Ge<sub>5</sub>SnS<sub>5</sub>Te (space group P3m1) was studied in r²SCAN (remark: doubtful: it relaxed to a cell whose proportions differ from the given one's by over 8%), where its G<sub>VRH</sub> equals 8.51 GPa, its aggregate Young's modulus Y (VRH) equals 21.89 GPa, its C11 equals 49.89 GPa, its C12 equals 17.44 GPa, its C13 equals 15.49 GPa and its C33 equals 11.89 GPa. Within PET-OMat-S (machine-learned potential), NiCo<sub>3</sub>ScMg (space group R3m) is found to have a G<sub>VRH</sub> of 58.64 GPa, an aggregate Young's modulus Y (VRH) of 152.0 GPa, a max. Γ phonon freq. (computed cell) of 327.1 cm-1, an E<sub>mix</sub> (ref. MgScNi<sub>4</sub> and MgScCo<sub>4</sub>, both F-43m) of 1.567 meV/atom, a Poisson's ratio (Hill) of 0.296 and a longitudinal wave speed c<sub>L</sub> in a polycrystal of 5.678 km s⁻¹. Within r²SCAN, Ag2TlBiCl6 (space group R3) is found to have a G<sub>VRH</sub> of 4.40 GPa, an aggregate Young's modulus Y (VRH) of 12.52 GPa, a C11 of 34.74 GPa, a C12 of 27.05 GPa, a C13 of 23.42 GPa and a C33 of 31.46 GPa. Within PET-OMAD-S (machine-learned potential), Au<sub>2</sub>Ta (space group P6/mmm) is found to have a G<sub>VRH</sub> of 73.28 GPa, an aggregate Young's modulus Y (VRH) of 197.2 GPa, a C11 of 345.4 GPa, a C12 of 199.3 GPa, a C13 of 109.7 GPa and a C33 of 387.4 GPa. AgMgCsTe<sub>2</sub> (space group Cmme) was studied in SevenNet-0 (machine-learned potential), where its G<sub>VRH</sub> equals 4.50 GPa, its aggregate Young's modulus Y (VRH) equals 11.87 GPa, its Poisson's ratio (Hill) equals 0.319, its longitudinal wave speed c<sub>L</sub> in a polycrystal equals 1.939 km s⁻¹, its S-wave velocity of the polycrystalline material equals 1.000 km s⁻¹ and its Debye temperature from elastic constants equals 98.79 K. Hg<sub>5</sub>S<sub>4</sub>Te (space group I-4m2) was studied in Stillinger-Weber (force field), where its G<sub>VRH</sub> equals 20.14 GPa, its aggregate Young's modulus Y (VRH) equals 54.46 GPa, its C11 equals 86.69 GPa, its C12 equals 43.29 GPa, its C13 equals 52.50 GPa and its C33 equals 83.04 GPa. Within PET-OMAD-S+D3(BJ) (machine-learned potential), AuCuGa2Te4 (space group I-42m) is found to have a G<sub>VRH</sub> of 16.87 GPa, an aggregate Young's modulus Y (VRH) of 46.24 GPa, a C11 of 72.17 GPa, a C12 of 52.08 GPa, a C13 of 52.96 GPa and a C33 of 75.83 GPa. SbAsP<sub>6</sub> (space group R3) was studied in LDA, where its G<sub>VRH</sub> equals 18.43 GPa, its aggregate Young's modulus Y (VRH) equals 48.48 GPa, its C11 equals 75.44 GPa, its C12 equals 38.46 GPa, its C13 equals 32.05 GPa and its C33 equals 49.52 GPa. BAl4Sb3As2 (space group R3m) was studied in SevenNet-0 (machine-learned potential), where its G<sub>VRH</sub> equals 16.49 GPa, its aggregate Young's modulus Y (VRH) equals 45.13 GPa, its C11 equals 74.75 GPa, its C12 equals 44.66 GPa, its C13 equals 42.82 GPa and its C33 equals 111.4 GPa. NaBe4P3 (space group R-3m) was studied in PET-OMat-S (machine-learned potential), where its G<sub>VRH</sub> equals 48.57 GPa, its aggregate Young's modulus Y (VRH) equals 118.2 GPa, its C11 equals 176.7 GPa, its C12 equals 43.37 GPa, its C13 equals 24.00 GPa and its C33 equals 111.4 GPa. Within PET-OMat-S (machine-learned potential), In2Al2As3Sb (space group Pmm2) is found to have a G<sub>VRH</sub> of 28.25 GPa, an aggregate Young's modulus Y (VRH) of 71.95 GPa, a Poisson's ratio (Hill) of 0.273, an empirical Vickers hardness estimate of 4.266 GPa, a longitudinal wave speed c<sub>L</sub> in a polycrystal of 4.402 km s⁻¹ and a S-wave velocity of the polycrystalline material of 2.458 km s⁻¹. ScZr4In (space group Cmmm) was studied in PET-MAD-S 1.6 (machine-learned potential), where its G<sub>VRH</sub> equals 30.70 GPa, its aggregate Young's modulus Y (VRH) equals 80.84 GPa, its Poisson's ratio (Hill) equals 0.317, its longitudinal wave speed c<sub>L</sub> in a polycrystal equals 4.261 km s⁻¹, its S-wave velocity of the polycrystalline material equals 2.207 km s⁻¹ and its Debye temperature from elastic constants equals 258.5 K. InAgZr (space group F-43m) was studied in GAM, where its G<sub>VRH</sub> equals 27.16 GPa, its aggregate Young's modulus Y (VRH) equals 72.50 GPa, its C11 equals 93.79 GPa, its C12 equals 62.68 GPa, its C44 equals 39.44 GPa and its Poisson's ratio (Hill) equals 0.335. Within PET-MAD-S 1.6 (machine-learned potential), As$_{2}$Cs$_{2}$SSe$_{4}$Te (space group No. 1) is found to have a G<sub>VRH</sub> of 5.40 GPa, an aggregate Young's modulus Y (VRH) of 14.27 GPa, a Poisson's ratio (Hill) of 0.321, a longitudinal wave speed c<sub>L</sub> in a polycrystal of 2.185 km s⁻¹, a S-wave velocity of the polycrystalline material of 1.123 km s⁻¹ and a Debye temperature from elastic constants of 115.0 K. Within PBEsol, MgB<sub>2</sub>SiN<sub>4</sub> (space group I-42m) is found to have a G<sub>VRH</sub> of 161.4 GPa, an aggregate Young's modulus Y (VRH) of 401.8 GPa, a C11 of 391.4 GPa, a C12 of 187.7 GPa and a C13 of 185.4 GPa. Within PET-MAD-S 1.6 (machine-learned potential), CsScCdI6 (space group P312) is found to have a G<sub>VRH</sub> of 4.76 GPa, an aggregate Young's modulus Y (VRH) of 12.61 GPa, a C11 of 21.86 GPa, a C12 of 9.28 GPa, a C13 of 8.09 GPa and a C33 of 15.20 GPa. MgSrAsI (space group R-3m) was studied in PET-OMat-S+D3(BJ) (machine-learned potential), where its G<sub>VRH</sub> equals 15.22 GPa, its aggregate Young's modulus Y (VRH) equals 38.25 GPa, its C11 equals 58.47 GPa, its C12 equals 15.37 GPa, its C13 equals 13.87 GPa and its C33 equals 37.93 GPa. Within r²SCAN, CaBa<sub>2</sub>B<sub>2</sub>Se<sub>4</sub>O<sub>2</sub> (space group P-1) is found to have a G<sub>VRH</sub> of 18.54 GPa, an aggregate Young's modulus Y (VRH) of 47.01 GPa, a Poisson's ratio (Hill) of 0.268, a longitudinal wave speed c<sub>L</sub> in a polycrystal of 3.663 km s⁻¹ and a S-wave velocity of the polycrystalline material of 2.063 km s⁻¹. Within PET-OMAD-S (machine-learned potential), GaV<sub>3</sub>C<sub>2</sub> (space group P6<sub>3</sub>/mmc) is found to have a G<sub>VRH</sub> of 121.0 GPa, an aggregate Young's modulus Y (VRH) of 299.9 GPa, a C11 of 338.7 GPa, a C12 of 96.71 GPa, a C13 of 136.8 GPa and a C33 of 310.5 GPa. NbTiY<sub>2</sub>Ge<sub>2</sub> (space group P-4m2) was studied in PET-OMat-S (machine-learned potential), where its G<sub>VRH</sub> equals 43.41 GPa, its aggregate Young's modulus Y (VRH) equals 111.5 GPa, its C11 equals 122.6 GPa, its C12 equals 88.54 GPa, its C13 equals 50.64 GPa and its C33 equals 151.9 GPa. Within PET-OMat-S (machine-learned potential), Sc<sub>4</sub>Sb<sub>2</sub>AsTe (space group Cmmm) is found to have a G<sub>VRH</sub> of 38.82 GPa, an aggregate Young's modulus Y (VRH) of 97.87 GPa, a Poisson's ratio (Hill) of 0.261, a longitudinal wave speed c<sub>L</sub> in a polycrystal of 4.738 km s⁻¹, a S-wave velocity of the polycrystalline material of 2.696 km s⁻¹ and a Debye temperature from elastic constants of 307.9 K. Within MACE-MPA-0 (machine-learned potential), Cd<sub>2</sub>SrK<sub>2</sub>S<sub>4</sub> (space group C2/m) is found to have a G<sub>VRH</sub> of 10.02 GPa, an aggregate Young's modulus Y (VRH) of 26.04 GPa, a Poisson's ratio (Hill) of 0.299, a longitudinal wave speed c<sub>L</sub> in a polycrystal of 3.234 km s⁻¹, a S-wave velocity of the polycrystalline material of 1.732 km s⁻¹ and a Debye temperature from elastic constants of 188.2 K. Within PBEsol, Hg<sub>4</sub>CdSTe<sub>4</sub> (space group Imm2) is found to have a G<sub>VRH</sub> of 13.99 GPa, an aggregate Young's modulus Y (VRH) of 38.01 GPa, a Poisson's ratio (Hill) of 0.359, a longitudinal wave speed c<sub>L</sub> in a polycrystal of 2.914 km s⁻¹, a S-wave velocity of the polycrystalline material of 1.368 km s⁻¹ and a Debye temperature from elastic constants of 143.9 K. Within PET-OMat-S (machine-learned potential), ZnTl<sub>2</sub>La<sub>3</sub> (space group P-3m1) is found to have a G<sub>VRH</sub> of 11.72 GPa, an aggregate Young's modulus Y (VRH) of 32.20 GPa, a max. Γ phonon freq. (computed cell) of 106.4 cm-1, an E<sub>mix</sub> (ref. LaTl and LaZn, both Pm-3m) of 21.71 meV/atom, a Poisson's ratio (Hill) of 0.373 and a longitudinal wave speed c<sub>L</sub> in a polycrystal of 2.672 km s⁻¹. Within SevenNet-0 (machine-learned potential), Cu$_{2}$CdPbSTe$_{3}$ (space group Cm) is found to have a G<sub>VRH</sub> of 7.75 GPa, an aggregate Young's modulus Y (VRH) of 21.82 GPa, a Poisson's ratio (Hill) of 0.408, a longitudinal wave speed c<sub>L</sub> in a polycrystal of 2.904 km s⁻¹, a S-wave velocity of the polycrystalline material of 1.143 km s⁻¹ and a Debye temperature from elastic constants of 123.9 K. Within MACE-MPA-0 (machine-learned potential), La<sub>2</sub>BaO<sub>2</sub> (space group I4/mmm) is found to have a G<sub>VRH</sub> of 16.76 GPa, an aggregate Young's modulus Y (VRH) of 43.10 GPa, a C11 of 77.84 GPa, a C12 of 18.25 GPa, a C13 of 19.08 GPa and a C33 of 43.52 GPa. Mo<sub>2</sub>HfC<sub>2</sub>N (space group P3m1) was studied in PET-OMat-S (machine-learned potential) (remark: doubtful: the cell is unstable against strain in DFT), where its G<sub>VRH</sub> equals 56.80 GPa, its aggregate Young's modulus Y (VRH) equals 157.4 GPa, its C11 equals 355.1 GPa, its C12 equals 231.2 GPa, its C13 equals 143.5 GPa and its C33 equals 330.3 GPa. Cd5STeSe3 (space group P1) was studied in Stillinger-Weber (force field), where its G<sub>VRH</sub> equals 29.96 GPa, its aggregate Young's modulus Y (VRH) equals 75.51 GPa, its max. Γ phonon freq. (computed cell) equals 344.2 cm-1, its E<sub>mix</sub> (ref. Cd<sub>5</sub>STe<sub>4</sub> and Cd<sub>5</sub>SSe<sub>4</sub>, both I-4) equals 6.883 meV/atom, its Poisson's ratio (Hill) equals 0.260 and its longitudinal wave speed c<sub>L</sub> in a polycrystal equals 4.051 km s⁻¹. Within MACE-MPA-0 (machine-learned potential), LaMn2Sb2 (space group P-3m1) is found to have a G<sub>VRH</sub> of 12.20 GPa, an aggregate Young's modulus Y (VRH) of 33.11 GPa, a Poisson's ratio (Hill) of 0.357, a longitudinal wave speed c<sub>L</sub> in a polycrystal of 2.970 km s⁻¹, a S-wave velocity of the polycrystalline material of 1.400 km s⁻¹ and a Debye temperature from elastic constants of 157.8 K. Within PBEsol, AlNi<sub>2</sub>Hf<sub>2</sub>Sb (space group I-42d) is found to have a G<sub>VRH</sub> of 84.50 GPa, an aggregate Young's modulus Y (VRH) of 211.2 GPa, a C11 of 264.9 GPa, a C12 of 80.72 GPa, a C13 of 78.85 GPa and a C33 of 259.4 GPa. Within PET-OMAD-S (machine-learned potential), In<sub>2</sub>Al<sub>2</sub>PBi<sub>3</sub> (space group P-4m2) is found to have a G<sub>VRH</sub> of 20.54 GPa, an aggregate Young's modulus Y (VRH) of 53.19 GPa, a C11 of 73.85 GPa, a C12 of 21.89 GPa, a C13 of 33.96 GPa and a C33 of 61.77 GPa. Within PET-OMat-S (machine-learned potential), ZnZrSc<sub>2</sub> (space group P4/mmm) is found to have a G<sub>VRH</sub> of 34.80 GPa, an aggregate Young's modulus Y (VRH) of 89.31 GPa, a Poisson's ratio (Hill) of 0.283, a longitudinal wave speed c<sub>L</sub> in a polycrystal of 4.897 km s⁻¹, a S-wave velocity of the polycrystalline material of 2.692 km s⁻¹ and a Debye temperature from elastic constants of 322.2 K.